triclinic As5P3 (space group P1), ordered, space group P1, 58% unlike pairs by Hartree-Fock (remark: doubtful: it includes the strain energy of another functional's geometry) => E_rel (reference: P1 ordering, 75% unlike pairs) -6.624 meV per atom